First-principles data

| Formula | Symmetry | System | Functional | Remark | Result | experiment |
|---|---|---|---|---|---|---|
| Mo | Im-3m | - | DFT (PBEsol) | - | density of states within about 0.2 eV of the Fermi level 0.622 states/eV per atom; mean Fermi velocity 7.924 10⁵ m/s; shear modulus (Hill average) 125.5 GPa; Young's modulus (Hill average) 327.6 GPa; elastic constant C11 494.8 GPa; elastic constant C12 173.4 GPa | shear modulus 125.6 GPa, Young's modulus 317 GPa (bcc, 293 K), C11 460 GPa (bcc, single crystal, 298 K), C12 172 GPa (bcc, single crystal, 300 K, adiabatic) |
| MgAu2Al | P63/mmc | -3% uniaxial strain along [0001], other dimensions held | DFT (PBE) | doubtful: the k-mesh, or the interpolation on it, may be too coarse | density of states within about 0.2 eV of the Fermi level 0.220 states/eV per atom | - |